Simulation summary

- CH$_3$C(CH$_3$)C(CH$_3$)CH$_3$ adsorbed on the Ru (10$\bar{1}$1) facet: rev-vdW-DF2 zero-point energy change on adsorption -0.04 eV, net Bader charge on the adsorbate -0.17 e, work function change on adsorption (one adsorbate per 0.93 nm²) -1.13 eV, highest harmonic wavenumber of the adsorbate 3034 cm-1
- SiO$_2$ (space group P3$_1$21), α-quartz structure, in tension along [0001], other stresses relaxed: r²SCAN transverse strain (along [2-1-10], at 1% tensile strain) -0.1 %, transverse strain (along [2-1-10], at 2.5% tensile strain) -0.3 %, transverse strain (along [2-1-10], at 5% tensile strain) -0.4 %, transverse strain (along [2-1-10], at 7.5% tensile strain) -0.5 %, transverse strain (along [2-1-10], at 10% tensile strain) -0.5 %, transverse strain (along [2-1-10], at 12.5% tensile strain) -1.2 %
- gas-phase reaction Si(NEtMe)(OMe)3 → Si(OMe)3 + NEtMe: a collision-limit estimate on r2SCAN-D4//PBE0-D3(BJ) (remark: not checked against measurements) log10 of an upper bound on the high-pressure rate constant in s⁻¹ (200 °C) -22.3, log10 of an upper bound on the high-pressure rate constant in s⁻¹ (300 °C) -14.9, log10 of an upper bound on the high-pressure rate constant in s⁻¹ (400 °C) -9.6
- third transition state in the aqueous cleavage of the Si-O bond of SiF3-OSO2OH (a cluster model of SiO2 in sulfuric acid) by water (helped by H3PO4), 3 further explicit waters, etchant at 1 mol/L, associative path; at this point: H transfer: B3LYP-D4/C-PCM Si-O distance (bond to the leaving group) 1.832 Å, magnitude of the imaginary frequency 358 cm-1